Simulation summary

| crystal | symmetry | case | theory | remark | result |
|---|---|---|---|---|---|
| half-Heusler BiCuMg | F-43m | at the r2SCAN equilibrium geometry | LAK | - | ρλ at constant λ 33.0 ×10⁻¹⁶ Ω m² |
| Pb2Li7 | P-3m1 | at the r2SCAN equilibrium geometry | HSE06 | - | (ρ₀λ)_a, constant mean free path 20.2 ×10⁻¹⁶ Ω m²; ρ₀λ product along c (constant mean free path approximation) 42.3 ×10⁻¹⁶ Ω m²; resistivity-mean free path product ρλ in the constant-λ approximation (from the orientationally averaged conductivity) 24.4 ×10⁻¹⁶ Ω m² |
| NiMo3B3 | Cmcm | r2SCAN-relaxed structure, a < b < c | PBEsol | - | (ρ₀λ)_a, constant mean free path 15.5 ×10⁻¹⁶ Ω m²; ρλ along the b axis at constant λ 13.3 ×10⁻¹⁶ Ω m²; ρ₀λ product along c (constant mean free path approximation) 14.6 ×10⁻¹⁶ Ω m²; resistivity-mean free path product ρλ in the constant-λ approximation (from the orientationally averaged conductivity) 14.4 ×10⁻¹⁶ Ω m² |
| MgZn2-type Re2Lu | - | at the r2SCAN equilibrium geometry | r2SCAN | - | (ρ₀λ)_a, constant mean free path 14.5 ×10⁻¹⁶ Ω m²; ρ₀λ product along c (constant mean free path approximation) 10.2 ×10⁻¹⁶ Ω m²; resistivity-mean free path product ρλ in the constant-λ approximation (from the orientationally averaged conductivity) 12.7 ×10⁻¹⁶ Ω m² |
| Ni3Lu2Si5 | Ibam | r2SCAN-relaxed structure, c < a < b | HSE06 | - | (ρ₀λ)_a, constant mean free path 32.8 ×10⁻¹⁶ Ω m²; ρλ along the b axis at constant λ 22.0 ×10⁻¹⁶ Ω m²; ρ₀λ product along c (constant mean free path approximation) 18.3 ×10⁻¹⁶ Ω m²; resistivity-mean free path product ρλ in the constant-λ approximation (from the orientationally averaged conductivity) 23.0 ×10⁻¹⁶ Ω m² |
| Au3Zr | Pmmn | in the setting with a < b | TASK | not checked against measurements | (ρ₀λ)_a, constant mean free path 16.5 ×10⁻¹⁶ Ω m²; ρλ along the b axis at constant λ 9.35 ×10⁻¹⁶ Ω m²; ρ₀λ product along c (constant mean free path approximation) 19.5 ×10⁻¹⁶ Ω m²; orientation-averaged ρ₀λ figure of merit in the constant-mean-free-path approximation 13.7 ×10⁻¹⁶ Ω m² |
| Rh2LaP2 | P4/nmm | at the r2SCAN equilibrium geometry | r2SCAN | - | (ρ₀λ)_a, constant mean free path 15.2 ×10⁻¹⁶ Ω m²; ρ₀λ product along c (constant mean free path approximation) 37.3 ×10⁻¹⁶ Ω m²; resistivity-mean free path product ρλ in the constant-λ approximation (from the orientationally averaged conductivity) 18.9 ×10⁻¹⁶ Ω m² |
| In2Ca | P6_3/mmc | at the r2SCAN equilibrium geometry | PBEsol | - | (ρ₀λ)_a, constant mean free path 43.7 ×10⁻¹⁶ Ω m²; ρ₀λ product along c (constant mean free path approximation) 96.3 ×10⁻¹⁶ Ω m²; resistivity-mean free path product ρλ in the constant-λ approximation (from the orientationally averaged conductivity) 53.4 ×10⁻¹⁶ Ω m² |
| Sn3Ba | P6_3/mmc | at the r2SCAN equilibrium geometry | r2SCAN + spin-orbit coupling | - | (ρ₀λ)_a, constant mean free path 53.8 ×10⁻¹⁶ Ω m²; ρ₀λ product along c (constant mean free path approximation) 8.68 ×10⁻¹⁶ Ω m²; resistivity-mean free path product ρλ in the constant-λ approximation (from the orientationally averaged conductivity) 19.7 ×10⁻¹⁶ Ω m² |
| Mo5Ge3C | P6_3/mcm | at the r2SCAN equilibrium geometry | r2SCAN | - | (ρ₀λ)_a, constant mean free path 23.7 ×10⁻¹⁶ Ω m²; ρ₀λ product along c (constant mean free path approximation) 9.10 ×10⁻¹⁶ Ω m²; resistivity-mean free path product ρλ in the constant-λ approximation (from the orientationally averaged conductivity) 15.4 ×10⁻¹⁶ Ω m² |
| GeNb3S6 | P6_3/mcm | at the r2SCAN equilibrium geometry | PBEsol | - | (ρ₀λ)_a, constant mean free path 24.1 ×10⁻¹⁶ Ω m²; ρ₀λ product along c (constant mean free path approximation) 261 ×10⁻¹⁶ Ω m²; resistivity-mean free path product ρλ in the constant-λ approximation (from the orientationally averaged conductivity) 34.6 ×10⁻¹⁶ Ω m² |
| Ni3SrGe2 | P6_3/mmc | at the r2SCAN equilibrium geometry | HSE06 | - | (ρ₀λ)_a, constant mean free path 9.02 ×10⁻¹⁶ Ω m²; ρ₀λ product along c (constant mean free path approximation) 157 ×10⁻¹⁶ Ω m²; resistivity-mean free path product ρλ in the constant-λ approximation (from the orientationally averaged conductivity) 13.2 ×10⁻¹⁶ Ω m² |
| Cu3Au-type Ir3Zr | - | at the r2SCAN equilibrium geometry | PBEsol | - | ρλ at constant λ 7.94 ×10⁻¹⁶ Ω m² |
| SnAgLi2 | Fm-3m | at the r2SCAN equilibrium geometry | r2SCAN + spin-orbit coupling | the lattice has imaginary phonons at 295 K in one or more functionals | ρλ at constant λ 10.7 ×10⁻¹⁶ Ω m² |
| L10 InMg | - | - | r2SCAN + spin-orbit coupling | not checked against measurements | (ρ₀λ)_a, constant mean free path 7.92 ×10⁻¹⁶ Ω m²; ρ₀λ product along c (constant mean free path approximation) 8.84 ×10⁻¹⁶ Ω m²; orientation-averaged ρ₀λ figure of merit in the constant-mean-free-path approximation 8.21 ×10⁻¹⁶ Ω m² |
| WYC2 | Pnma | DFT-r2SCAN optimised structure, b0 < a0 < c0 | LAK | - | (ρ₀λ)_a, constant mean free path 35.6 ×10⁻¹⁶ Ω m²; ρλ along the b axis at constant λ 17.1 ×10⁻¹⁶ Ω m²; ρ₀λ product along c (constant mean free path approximation) 20.0 ×10⁻¹⁶ Ω m²; resistivity-mean free path product ρλ in the constant-λ approximation (from the orientationally averaged conductivity) 22.0 ×10⁻¹⁶ Ω m² |